Computed values

| Crystal | Space group | Method | Mean separation ⟨d⟩ between lanthanum and its 20 closest neighbors [angstrom] | Mean separation ⟨d⟩ between yttrium and its 20 closest neighbors [angstrom] |
|---|---|---|---|---|
| Fe3LaSi6Y2 | C2/m | DFT (r2SCAN) | 3.413 | 3.406 |